Calculated properties

We ran HSE06 ΔSCF on r²SCAN+rVV10 geometries on a surface Zn atom (bonded to 3 O, and to O of the adsorbate; 1.3 Å below the adsorbate-free surface's top heavy atom; one of 2 alike) beside intact adsorbed CO2 on hydroxylated wurtzite ZnO(0001) (5.6 bridging OH/nm²) (coverage 0.92 per nm²) (remark: the slab has an unscreened polarization field; the slab's own field lowers the top's lines by roughly 0.2 eV against the substrate's; a bond of the surface opens) and found that its ΔEB(Zn 2p3/2) relative to the substrate line is 0.17 eV.

When a hydrogen interstitial complexed with nitrogen on the oxygen site in quartz (silicon dioxide) in P3221 (net spin 1 μB at charge -1 and 0 μB at charge -2, in a metastable form at charge -2) is calculated with HISS (remark: one charge is never the lowest (negative U); the pair isn't bound at some charges), the ΔQ (-1/-2) is 5.13 amu^½ Å and the largest atom displacement on changing charge state, -1/-2 is 0.83 Å.

When an O atom (bonded to O, and to 2 Ga of the surface) of intact adsorbed O2 on bare GaAs (110) substrate (coverage 0.74 per nm²) is calculated with PBEsol ΔSCF on r²SCAN+rVV10 geometries (remark: its lab check passed, but had no case like this; a bond of the surface opens; less sure, as electrons probably drifted into a level that the hole pulls down), the EB(O 1s) (adsorbate-free surface E_vac = 0, calibrated to one experimental line) is 536.66 eV.

We ran r²SCAN+rVV10 on the band of the rock of CH3 bonded to C (mixed with the C-C stretch of CH3 bonded to C; 2 modes per cell) at the reacting site after the step O-H* + Ru(EtCp)2 → O-Ru(EtCp)* + EtCpH on (0001)-oriented α-Al2O3 with a hydroxylated surface (15.3 bridging OH sites/nm²) (1.4 nm² cell) (remark: such values missed their lab check in r2SCAN+rVV10; the product may have lower forms) and found that its ν̃_harm of the band's lowest-wavenumber component is 1065 cm⁻¹ and its position of the band's highest-lying mode in the harmonic approximation is 1089 cm⁻¹.